According to r²SCAN, the Ba$_{3}$Ir/a-Al$_{2}$O$_{3}$ interface (remark: a learned potential made the glass) has a work function of the separated electrode of 2.29 eV.